Computed values

1. wurtzite AlN with La on 25% of the cation sites, stress-free, one quasi-random Al36La12N48 cell, single domain: DFT-HSE06 (remark: not checked against measurements) C11 250 GPa, C12 115 GPa, C13 100 GPa, C33 273 GPa, C44 69 GPa
2. polar orthorhombic (Pca21) Hf₀.₅Zr₀.₅O₂ with Si on 6.25% of the cation sites, (111) thin film under 0% epitaxial strain, equal biaxial, one Hf₁₅Zr₁₅Si₂O₆₄ SQS supercell, single-domain, Cartesian 1 along the longest lattice vector of the polar cell, 3 along +P with fluorite as the zero of polarization: DFT-PBEsol (remark: not checked against measurements) C11 303 GPa, C22 358 GPa, C33 367 GPa, C23 123 GPa, C13 96 GPa, C12 116 GPa
3. Pca2₁ ZrO₂ with 6.25% La on cation sites, compensated by vacancies on 1.56% of O sites, (111) thin film under -2% epitaxial strain, equal biaxial, one Zr₃₀La₂O₆₃ SQS supercell, single-domain, Cartesian 1 along the longest lattice vector of the polar cell, 3 along +P with fluorite as the zero of polarization: DFT (LDA) (remark: not checked against measurements) C11 393 GPa, C22 374 GPa, C33 373 GPa, C23 136 GPa, C13 149 GPa, C12 175 GPa
4. cation-codoped polar orthorhombic Hf₀.₅Zr₀.₅O₂ containing Lu (12.5% of cation sites) and Nb (12.5% of cation sites), σ = 0, Hf₁₂Zr₁₂Lu₄Nb₄O₆₄ SQS (one configuration), monodomain, direction 1 = longest axis, direction 3 = +P defined from the fluorite structure: DFT-PBEsol (remark: not checked against measurements) C11 344 GPa, C22 367 GPa, C33 356 GPa, C23 121 GPa, C13 103 GPa, C12 134 GPa
5. polar orthorhombic (Pca21) HfO2 with Gd on 6.25% of the cation sites, Ti on 3.12% of the cation sites and compensating vacancies on 1.56% of the O sites, stress-free, one quasi-random Hf29Gd2TiO63 cell, single domain, axis 1 the long one and 3 along the polarization as counted from fluorite: DFT-PBEsol (remark: not checked against measurements) C11 362 GPa, C22 378 GPa, C33 380 GPa, C23 130 GPa, C13 118 GPa, C12 146 GPa
6. B-substituted wurtzite Al₀.₆₇Sc₀.₃₃N (8.33% cation-site substitution), zero external stress, random alloy modelled by one Al₂₈Sc₁₆B₄N₄₈ SQS, no domain walls: DFT-PBEsol (remark: not checked against measurements) C11 286 GPa, C12 149 GPa, C13 122 GPa, C33 171 GPa, C44 93 GPa
7. wurtzite AlN with Mg on 16.7% of the cation sites and Si on 16.7% of the cation sites, stress-free, one quasi-random Al32Mg8Si8N48 cell, single domain: DFT-HSE06 (remark: not checked against measurements) C11 374 GPa, C12 133 GPa, C13 106 GPa, C33 345 GPa, C44 114 GPa
8. Pca2₁ HfO₂ with 9.38% Ca on cation sites, compensated by vacancies on 4.69% of O sites, σ = 0, Hf₂₉Ca₃O₆₁ SQS (one configuration), monodomain, direction 1 = longest axis, direction 3 = +P defined from the fluorite structure: r²SCAN+rVV10 (remark: not checked against measurements; the polar phase is strongly distorted; a more distorted form of the stress-free polar phase is lower) C11 308 GPa, C22 392 GPa, C33 398 GPa, C23 135 GPa, C13 109 GPa, C12 134 GPa
9. Pca2₁ Hf₀.₅Zr₀.₅O₂ with 6.25% La on cation sites, compensated by vacancies on 1.56% of O sites, (001) thin film under -3% epitaxial strain, equal biaxial, one Hf₁₅Zr₁₅La₂O₆₃ SQS supercell, single-domain, Cartesian 1 along the longest lattice vector of the polar cell, 3 along +P with fluorite as the zero of polarization: DFT (LDA) (remark: not checked against measurements) C11 423 GPa, C22 356 GPa, C33 403 GPa, C23 158 GPa, C13 164 GPa, C12 197 GPa
10. wurtzite GaN co-doped with Mg (16.7% of cation sites) and Si (16.7% of cation sites), (0001) film, +2% biaxial strain, one Ga₃₂Mg₈Si₈N₄₈ SQS, single-domain: DFT (LDA) (remark: not checked against measurements) C11 307 GPa, C12 103 GPa, C13 95 GPa, C33 320 GPa, C44 96 GPa
11. polar orthorhombic (Pca21) Hf0.5Zr0.5O2 with In on 3.12% of the cation sites and Ta on 3.12% of the cation sites, stress-free, one quasi-random Hf15Zr15InTaO64 cell, single domain, axis 1 the long one and 3 along the polarization as counted from fluorite: DFT-PBEsol (remark: not checked against measurements) C11 368 GPa, C22 383 GPa, C33 372 GPa, C23 128 GPa, C13 112 GPa, C12 146 GPa
12. Pca2₁ HfO₂ with 6.25% Al on cation sites, compensated by vacancies on 1.56% of O sites, (001) thin film under -3% epitaxial strain, equal biaxial, one Hf₃₀Al₂O₆₃ SQS supercell, single-domain, Cartesian 1 along the longest lattice vector of the polar cell, 3 along +P with fluorite as the zero of polarization: DFT-r2SCAN (remark: not checked against measurements) C11 438 GPa, C22 424 GPa, C33 455 GPa, C23 168 GPa, C13 129 GPa, C12 212 GPa
13. Pca2₁ HfO₂ with 6.25% Sc on cation sites, compensated by vacancies on 1.56% of O sites, (001) thin film under -3% epitaxial strain, equal biaxial, one Hf₃₀Sc₂O₆₃ SQS supercell, single-domain, Cartesian 1 along the longest lattice vector of the polar cell, 3 along +P with fluorite as the zero of polarization: DFT (LDA) (remark: not checked against measurements) C11 492 GPa, C22 414 GPa, C33 456 GPa, C23 173 GPa, C13 168 GPa, C12 238 GPa
14. wurtzite ZnO co-doped with Na (4.17% of cation sites) and Y (4.17% of cation sites), zero external stress, random alloy modelled by one Zn₄₄Na₂Y₂O₄₈ SQS, no domain walls: r²SCAN+rVV10 (remark: not checked against measurements) C11 195 GPa, C12 127 GPa, C13 113 GPa, C33 186 GPa, C44 35 GPa
15. Pca2₁ ZrO₂ with 9.38% Be on cation sites, compensated by vacancies on 4.69% of O sites, σ = 0, Zr₂₉Be₃O₆₁ SQS (one configuration), monodomain, direction 1 = longest axis, direction 3 = +P defined from the fluorite structure: DFT (LDA) (remark: not checked against measurements; the polar phase is strongly distorted; a more distorted form of the stress-free polar phase is lower) C11 334 GPa, C22 349 GPa, C33 347 GPa, C23 121 GPa, C13 123 GPa, C12 140 GPa
16. polar orthorhombic (Pca21) HfO2 with Sr on 3.12% of the cation sites and compensating vacancies on 1.56% of the O sites, (001) film at -3% biaxial strain, one quasi-random Hf31SrO63 cell, single domain, axis 1 the long one and 3 along the polarization as counted from fluorite: DFT-r2SCAN (remark: not checked against measurements) C11 469 GPa, C22 392 GPa, C33 430 GPa, C23 155 GPa, C13 147 GPa, C12 209 GPa
17. Pca2₁ ZrO₂ with 12.5% Ga on cation sites, compensated by vacancies on 3.12% of O sites, (111) thin film under +2% epitaxial strain, equal biaxial, one Zr₂₈Ga₄O₆₂ SQS supercell, single-domain, Cartesian 1 along the longest lattice vector of the polar cell, 3 along +P with fluorite as the zero of polarization: r²SCAN+rVV10 (remark: not checked against measurements; the polar phase is strongly distorted) C11 256 GPa, C22 349 GPa, C33 354 GPa, C23 121 GPa, C13 72 GPa, C12 99 GPa
18. polar orthorhombic (Pca21) Hf₀.₅Zr₀.₅O₂ with Te on 12.5% of the cation sites, σ = 0, Hf₁₄Zr₁₄Te₄O₆₄ SQS (one configuration), monodomain, direction 1 = longest axis, direction 3 = +P defined from the fluorite structure: DFT-HSE06 (remark: not checked against measurements) C11 331 GPa, C22 345 GPa, C33 355 GPa, C23 115 GPa, C13 99 GPa, C12 138 GPa
19. polar orthorhombic (Pca21) HfO2 with Sr on 6.25% of the cation sites and compensating vacancies on 3.12% of the O sites, (001) film at +2% biaxial strain, one quasi-random Hf30Sr2O62 cell, single domain, axis 1 the long one and 3 along the polarization as counted from fluorite: DFT (LDA) (remark: not checked against measurements) C11 299 GPa, C22 344 GPa, C33 332 GPa, C23 107 GPa, C13 95 GPa, C12 99 GPa
20. o-ZrO₂ (Pca2₁, polar) with 1.56% of O sites vacant and uncompensated, monodomain (111) film under -2% biaxial epitaxial strain, Zr₃₂O₆₃ cell, long axis along 1, polarization (relative to fluorite) along 3: r²SCAN+rVV10 (remark: not checked against measurements) C11 420 GPa, C22 391 GPa, C33 347 GPa, C23 126 GPa, C13 130 GPa, C12 179 GPa
21. Pca2₁ HfO₂ with 18.8% Cr on cation sites, compensated by vacancies on 4.69% of O sites, σ = 0, Hf₂₆Cr₆O₆₁ SQS (one configuration), monodomain, direction 1 = longest axis, direction 3 = +P defined from the fluorite structure: DFT-HSE06 (remark: not checked against measurements) C11 248 GPa, C22 353 GPa, C33 324 GPa, C23 98 GPa, C13 53 GPa, C12 105 GPa
22. wurtzite Al₀.₇₅Sc₀.₂₅N doped with Hf (6.25% of cation sites), charge-compensated by cation vacancies (2.08% of cation sites), (0001) film, 0% biaxial strain, one Al₃₂Sc₁₂Hf₃N₄₈ SQS, single-domain: DFT-PBEsol (remark: not checked against measurements) C11 288 GPa, C12 151 GPa, C13 127 GPa, C33 192 GPa, C44 101 GPa
23. Gd-substituted wurtzite Al₀.₆₇Sc₀.₃₃N (12.5% cation-site substitution), zero external stress, random alloy modelled by one Al₂₆Sc₁₆Gd₆N₄₈ SQS, no domain walls: DFT-HSE06 (remark: not checked against measurements) C11 261 GPa, C12 143 GPa, C13 128 GPa, C33 190 GPa, C44 95 GPa
24. wurtzite AlN co-doped with Mg (16.7% of cation sites) and Hf (16.7% of cation sites), (0001) film, 0% biaxial strain, one Al₃₂Mg₈Hf₈N₄₈ SQS, single-domain: r²SCAN+rVV10 (remark: not checked against measurements) C11 313 GPa, C12 140 GPa, C13 122 GPa, C33 232 GPa, C44 101 GPa
25. wurtzite Al₀.₇₅Sc₀.₂₅N:C,O (4.17% C and 4.17% O on an anion-site basis), zero external stress, random alloy modelled by one Al₃₆Sc₁₂C₂N₄₄O₂ SQS, no domain walls: DFT-r2SCAN (remark: not checked against measurements) C11 330 GPa, C12 152 GPa, C13 123 GPa, C33 238 GPa, C44 109 GPa
26. Sc-substituted wurtzite AlN (33.3% cation-site substitution), (0001) film, +3% biaxial strain, one Al₃₂Sc₁₆N₄₈ SQS, single-domain: DFT-PBEsol (remark: not checked against measurements) C11 278 GPa, C12 140 GPa, C13 133 GPa, C33 109 GPa, C44 123 GPa
27. polar orthorhombic (Pca21) Hf0.5Zr0.5O2 with Ce on 3.12% of the cation sites, stress-free, one quasi-random Zr16Hf15CeO64 cell, single domain, axis 1 the long one and 3 along the polarization as counted from fluorite: r²SCAN+rVV10 (remark: not checked against measurements) C11 387 GPa, C22 399 GPa, C33 385 GPa, C23 131 GPa, C13 116 GPa, C12 152 GPa
28. Pca2₁ HfO₂ with 6.25% Gd on cation sites, compensated by vacancies on 1.56% of O sites, σ = 0, Hf₃₀Gd₂O₆₃ SQS (one configuration), monodomain, direction 1 = longest axis, direction 3 = +P defined from the fluorite structure: r²SCAN+rVV10 (remark: not checked against measurements) C11 384 GPa, C22 392 GPa, C33 386 GPa, C23 128 GPa, C13 117 GPa, C12 151 GPa
29. Sc-substituted wurtzite GaN (16.7% cation-site substitution), (0001) film, +3% biaxial strain, one Ga₄₀Sc₈N₄₈ SQS, single-domain: DFT (LDA) (remark: not checked against measurements) C11 282 GPa, C12 109 GPa, C13 106 GPa, C33 248 GPa, C44 92 GPa
30. polar orthorhombic (Pca21) HfO2 with Pr on 6.25% of the cation sites and compensating vacancies on 1.56% of the O sites, stress-free, one quasi-random Hf30Pr2O63 cell, single domain, axis 1 the long one and 3 along the polarization as counted from fluorite: DFT (LDA) (remark: not checked against measurements) C11 394 GPa, C22 385 GPa, C33 376 GPa, C23 132 GPa, C13 129 GPa, C12 160 GPa
31. polar orthorhombic (Pca21) Hf₀.₅Zr₀.₅O₂ with Sn on 6.25% of the cation sites, (001) thin film under +2% epitaxial strain, equal biaxial, one Hf₁₅Zr₁₅Sn₂O₆₄ SQS supercell, single-domain, Cartesian 1 along the longest lattice vector of the polar cell, 3 along +P with fluorite as the zero of polarization: DFT (LDA) (remark: not checked against measurements) C11 265 GPa, C22 370 GPa, C33 343 GPa, C23 109 GPa, C13 72 GPa, C12 84 GPa
32. Pca2₁ ZrO₂ with 6.25% Bi on cation sites, compensated by vacancies on 1.56% of O sites, σ = 0, Zr₃₀Bi₂O₆₃ SQS (one configuration), monodomain, direction 1 = longest axis, direction 3 = +P defined from the fluorite structure: DFT-PBEsol (remark: not checked against measurements) C11 331 GPa, C22 342 GPa, C33 341 GPa, C23 119 GPa, C13 105 GPa, C12 132 GPa